We ran HISS on the point defect Ni_Pt (4-fold site) in Sr₂Pt₃AgSn₄ in P4̄m2 (substituted fraction x = 1/12) and found that its density of electronic states g(E) within roughly 0.4 eV on either side of the Fermi level is 0.353 states/eV per atom.

When a ZrAgAl(112̄0) slab in P6̄m2 (film thickness 6.7 Å) is calculated with SevenNet-0 (machine-learned potential), the surface energy σ is 1.4 J m-2.

We ran r2SCAN+rVV10+SOC on ordered In₀.₅Ga₀.₂₅Al₀.₂₅Te in C2 and found that its average electron effective mass is 0.33 m_e.

When TiMoN in I4₁md is calculated with MACE-MPA-0 (machine-learned potential), the lowest optical-branch frequency at the BZ center (negative for an imaginary mode) is 125.7 cm^-1.

When Zn substituting for In (next to 3 As and 1 P) in CuPt-ordered In2PAs in R3m (1 in 14) is calculated with PBEsol, the ΔE_sub is 0.5 eV.

We ran PET-OMat-S (machine-learned potential) on TaFeIr₆ in Pmma (remark: not the ground state) and found that its enthalpy of formation is -0.4 eV/atom.

When HfPtCuIn in F-43m is calculated with HSE06, the calculated E_g is 0.0 eV.

When La₄Pd₃Rh in Cm is calculated with PBEsol, the density of electronic states g(E) within roughly 0.4 eV on either side of the Fermi level is 0.677 states/eV per atom, the VRH shear modulus G is 20.33 GPa, the E_VRH is 56.05 GPa, the maximum zone-centre phonon frequency ω_max of the modelled cell is 133.7 cm^-1, the mixing energy relative to LaRh and LaPd in the Cmcm structure is -10.40 meV atom⁻¹ and the Hill-averaged Poisson ratio is 0.378.

We ran rev-vdW-DF2 on MgLa₂Ir₃Ge₄ in P4̄m2 and found that its density of electronic states g(E) within roughly 0.4 eV on either side of the Fermi level is 0.581 states/eV per atom.

When the point defect V_Cr⁰ in CrNi₆Sb in P4/mmm (32-atom host supercell) is calculated with r2SCAN, the mean radial displacement of the defect's first coordination shell (positive outward) is -0.042 Å and the largest host-atom relaxation distance is 0.070 Å.

We ran r2SCAN on ordered In₀.₁₂₅Al₀.₈₇₅P₀.₇₅As₀.₂₅ in Cm and found that its a-axis lattice constant is 25.83 Å, its b-axis length is 3.941 Å and its cell parameter along the c axis is 6.832 Å.

We ran r2SCAN+D3(BJ) on the point defect As_P in Cd₃PI₃ in Pm (substituted fraction x = 1/4) (remark: doubtful: it includes the strain energy of another functional's geometry) and found that its ΔE_sub is 0.0 eV.

When ordered Hf₀.₂₅Zr₀.₇₅P in Pm3̄m is calculated with HISS, the density of electronic states g(E) within roughly 0.4 eV on either side of the Fermi level is 0.354 states/eV per atom.

When the (010) surface of TiVO4 in Imm2 (9.4 Å film) is calculated with LDA+U, the net magnetization is 0.2 μB/atom.

We ran rVV10 on a nanosheet of MoVS₄ in Cm (1 ML) and found that its energy of cleavage is 0.5 J m-2.

When the point defect V_Ti⁰ (site 1 of 2) in Ba₃Ti₄O₉ in R3̄m (32-atom host supercell) is calculated with r2SCAN, the density of electronic states g(E) within roughly 0.4 eV on either side of the Fermi level is 0.267 states/eV per atom, the spin polarisation in the vicinity of the Fermi level is 67.62 %, the net spin magnetic moment per cell is 4 μB and the largest local magnetic moment (spin contribution) is 0.625 μB.

We ran r2SCAN on HfMnAu₄ in P4/mmm and found that its density of electronic states g(E) within roughly 0.4 eV on either side of the Fermi level is 0.357 states/eV per atom, its spin polarisation in the vicinity of the Fermi level is 15.46 % and its largest local magnetic moment (spin contribution) is 4.334 μB.

We ran HSE06 on Pt₄Cu in I4/m (remark: doubtful: it includes the strain energy of another functional's geometry) and found that its enthalpy of formation is -0.1 eV/atom.

When the (001) surface of Au2Ag8In in C2/m (18.7 Å film) is calculated with SOGGA, the calculated E_g is 0.0 eV.

When CaZn2Bi2 in P-3m1 is calculated with r2SCAN+SOC (remark: doubtful: it includes the strain energy of another functional's geometry), the enthalpy of formation is -0.3 eV/atom.

When ordered Ba₁.₅Ca₀.₅SrFeO₆ in P4̄ is calculated with r2SCAN (remark: doubtful), the net magnetization is 0.4 μB/atom.

When Au₃InSbBi in P2₁/m is calculated with PBEsol, the a-axis lattice constant is 7.402 Å, the b-axis length is 4.089 Å and the cell parameter along the c axis is 8.850 Å.

When the (100) surface of Y4Ru3Ni in I4/mmm (7.1 Å film) is calculated with PBEsol (remark: doubtful), the density of electronic states g(E) within roughly 0.2 eV on either side of the Fermi level is 1.053 states/eV per atom.

When a CaPd₂InGa(1 0 0) slab in P4/nmm (film thickness 8.7 Å) is calculated with r2SCAN, the workfunction is 3.9 eV.